{"formula": "Fe5Ni2Pd2Pt", "sg": "#99", "case": "cobalt dopant on an iron site (next to 4 Fe, 4 Ni and 4 Pd), 20% Co doping", "xc": "DFT-PBEsol", "lattice constant a [Å]": 2.610, "lattice constant c [Å]": 17.99, "mean distance from the doped site to its 12 nearest neighbours [Å]": 2.559, "change in volume per atom [%]": -0.624}
{"formula": "rock-salt AsIn", "case": "molybdenum dopant on an indium site, 1 out of 16", "xc": "DFT (r2SCAN)", "lattice constant a [Å]": 5.678, "mean distance from the doped site to its 6 nearest neighbours [Å]": 2.598, "change in volume per atom [%]": -0.312}
{"formula": "Mo4W5", "case": "(100) film, ca. 9 Å thick, outermost tungsten exchanged for tantalum", "xc": "HSEsol+SOC", "calculated band gap [eV]": 0.0}
{"formula": "γ-Nb5Si3", "case": "sodium dopant on a niobium site (8-fold site), 1 out of 20", "xc": "DFT (r2SCAN)", "lattice constant a [Å]": 7.560, "lattice constant c [Å]": 5.263, "mean distance from the doped site to its 8 nearest neighbours [Å]": 2.686, "change in volume per atom [%]": 0.307}